Calculated properties

Compound, Symmetry, Case, Theory, Result, experiment
ordered In0.25Ga0.75N, "P-43m, #215", uniaxial strain ε = +2% along [110], r2SCAN, crystallographic density Dx 6.300 g/cm^3; mean nearest-neighbor separation 1.990 angstrom; minimum distance from Ga to its nearest neighbors 1.970 angstrom; longest Ga–neighbour distance in the first coordination sphere 1.983 angstrom; avg. transverse strain εT -0.567 %, -
YScCS, "P-6m2, #187", -, PBEsol, crystallographic density Dx 4.419 g/cm^3; mean nearest-neighbor separation 2.480 angstrom; lattice parameter a 3.544 angstrom; cell parameter along the c axis 12.30 angstrom; average distance from the S site to its 6 nearest neighbors 2.725 angstrom, -
Ti4V, "I4/m, #87", -, r2SCAN, crystallographic density Dx 4.893 g/cm^3; mean nearest-neighbor separation 2.644 angstrom; lattice parameter a 7.186 angstrom; cell parameter along the c axis 3.186 angstrom; average distance from the V site to its 8 nearest neighbors 2.644 angstrom, -
Cu2GeS4, "I-42m, #121", -, PBEsol, crystallographic density Dx 4.178 g/cm^3; mean nearest-neighbor separation 2.230 angstrom; lattice parameter a 5.062 angstrom; cell parameter along the c axis 10.17 angstrom; average distance from the Cu site to its 4 nearest neighbors 2.227 angstrom, -
Sr2SnPbSi, "Pm, #6", -, r2SCAN, crystallographic density Dx 5.626 g/cm^3; mean nearest-neighbor separation 2.968 angstrom; lattice parameter a 4.192 angstrom; lattice parameter b 4.747 angstrom; cell parameter along the c axis 8.110 angstrom; lattice angle β of the conventional cell 104.6 degrees, -
Ta3MoV2C6, P4mm, -, r2SCAN, crystallographic density Dx 10.85 g/cm^3; mean nearest-neighbor separation 2.100 angstrom; lattice parameter a 3.091 angstrom; cell parameter along the c axis 13.02 angstrom; average distance from the Mo site to its 6 nearest neighbors 2.182 angstrom, -
RbCd2BO3Cl2, "R32, #155", -, r2SCAN, crystallographic density Dx 3.184 g/cm^3; mean nearest-neighbor separation 2.011 angstrom; lattice parameter a 5.247 angstrom; cell parameter along the c axis 28.88 angstrom; mean nearest-neighbour distance of Cl 2.456 angstrom, -
AgSn2P3, "Cc, #9", -, PBEsol, crystallographic density Dx 4.996 g/cm^3; mean nearest-neighbor separation 2.459 angstrom; lattice parameter a 7.069 angstrom; lattice parameter b 12.30 angstrom; cell parameter along the c axis 7.091 angstrom; lattice angle β of the conventional cell 109.1 degrees, -
ordered Mg0.5Zn3.5S3O, "P3m1, #156", -, r2SCAN, crystallographic density Dx 4.171 g/cm^3; mean nearest-neighbor separation 2.122 angstrom; lattice parameter a 7.331 angstrom; cell parameter along the c axis 6.041 angstrom; mean interatomic distance between oxygen and its 4 nearest neighbouring atoms 2.015 angstrom; mean interatomic distance between sulfur and its 4 nearest neighbouring atoms 2.341 angstrom, -
HgHBr, "P1, #1", -, rVV10, crystallographic density Dx 6.051 g/cm^3; mean nearest-neighbor separation 2.094 angstrom; lattice parameter a 4.082 angstrom; lattice parameter b 4.086 angstrom; cell parameter along the c axis 10.69 angstrom; average distance from the Br site to its 9 nearest neighbors 3.200 angstrom, -
NiCu2, "C2/m, #12", -, r2SCAN, crystallographic density Dx 9.315 g/cm^3; mean nearest-neighbor separation 2.480 angstrom; lattice parameter a 7.851 angstrom; lattice parameter b 3.554 angstrom; cell parameter along the c axis 4.986 angstrom; lattice angle β of the conventional cell 107.8 degrees, -
YOs2Al2B, "P4/mmm, #123", -, PBEsol, crystallographic density Dx 9.389 g/cm^3; mean nearest-neighbor separation 2.340 angstrom; lattice parameter a 4.178 angstrom; cell parameter along the c axis 5.412 angstrom; average distance from the Y site to its 2 nearest neighbors 2.706 angstrom, -
BaSrHfPtO6, "Cm, #8", -, r2SCAN, crystallographic density Dx 8.618 g/cm^3; mean nearest-neighbor separation 2.158 angstrom; lattice parameter a 9.942 angstrom; lattice parameter b 5.738 angstrom; cell parameter along the c axis 5.751 angstrom; lattice angle β of the conventional cell 125.3 degrees, -
Ti3NbAl2, "P-3m1, #164", -, r2SCAN, crystallographic density Dx 4.856 g/cm^3; mean nearest-neighbor separation 2.680 angstrom; lattice parameter a 4.580 angstrom; cell parameter along the c axis 5.469 angstrom; average distance from the Nb site to its 14 nearest neighbors 2.937 angstrom, -
ordered HgSe0.25S0.75, "P-43m, #215", -, PBEsol, crystallographic density Dx 7.694 g/cm^3; mean nearest-neighbor separation 2.568 angstrom; lattice parameter a 5.953 angstrom; mean interatomic distance between selenium and its 4 nearest neighbouring atoms 2.641 angstrom; mean interatomic distance between sulfur and its 4 nearest neighbouring atoms 2.557 angstrom, -
magnesium sulphide, "P42/mnm, #136", under 6 GPa, r2SCAN, crystallographic density Dx 2.853 g/cm^3; mean nearest-neighbor separation 2.541 angstrom; minimum distance from S to its nearest neighbors 2.541 angstrom; longest S–neighbour distance in the first coordination sphere 2.541 angstrom; volume change -30.28 %, MgS (Fm-3m) at ambient pressure: density = 2.66 g/cm³ (calculated from X-ray cell)